First-principles data

crystal  symmetry  theory  result
Mn2 Pt9 Ti1  P4/mmm, No. 123  r2SCAN + SOC  Ti orbital moment for magnetization along the c axis 0.003 μB; Mn orbital moment for magnetization along the c axis 0.022 μB; orbital moment of Ti for a-axis magnetisation 0.005 μB; orbital moment of Mn for a-axis magnetisation 0.024 μB
LaNi4Pd8  I4/mmm  r2SCAN + SOC  La orbital moment for magnetization along the c axis -0.010 μB
Fe1 Ge3 La1  I4mm, No. 107  r2SCAN + SOC  La orbital moment for magnetization along the c axis -0.011 μB; Fe orbital moment for magnetization along the c axis 0.036 μB; orbital moment of La for a-axis magnetisation -0.012 μB
Br4 Cl2 Tc1 Tl2  C2/m, No. 12  r2SCAN + SOC  mL(Tc) with the spin axis along [0.86 0 1] 0.038 μB; mL(Br) with the spin axis along [0.86 0 1] 0.002 μB; orbital magnetic moment of technetium with spins along the b axis 0.000 μB; orbital magnetic moment of bromine with spins along the b axis 0.002 μB
Gd1 P5  P21/m, No. 11  r2SCAN + SOC  mL(Gd) with the spin axis along [0.08 0 1] 0.014 μB; orbital magnetic moment of gadolinium with spins along the b axis 0.010 μB
C2 Ga2 Mn1 Ta3  P3m1, No. 156  r2SCAN + SOC  Mn orbital moment for magnetization along the c axis 0.052 μB
gamma-MnO(OH)  P21/c  r2SCAN + SOC  mL(Mn) with the spin axis along [1 0 −0.88] -0.006 μB
C1 Eu2 F2 N2  P-3m1, No. 164  r2SCAN + SOC  Eu orbital moment for magnetization along the c axis -0.026 μB; orbital moment of Eu for a-axis magnetisation -0.028 μB
Cu1 Mn1 Nb1 S4  Imma, No. 74  r2SCAN + SOC  Mn orbital moment for magnetization along the c axis 0.001 μB; orbital moment of Mn for a-axis magnetisation 0.003 μB
Cr1 H6 K1 Rb2  Fm-3m, No. 225  r2SCAN + SOC  μ_orb of Cr (spins ∥ [1 1 −1]) -0.016 μB; μ_orb of Cr (spins ∥ [1 −1 0]) -0.016 μB
As2 Na2 V1  Ibam, No. 72  r2SCAN + SOC  As orbital moment for magnetization along the c axis 0.008 μB; mL(V) with the spin axis along [0.23 1 0] -0.010 μB; mL(As) with the spin axis along [0.23 1 0] 0.006 μB
As2 Ba1 Fe1 O8  C2/m, No. 12  r2SCAN + SOC  mL(Fe) with the spin axis along [−0.10 0.04 1] 0.004 μB; mL(Fe) with the spin axis along [−0.01 1 −0.02] 0.002 μB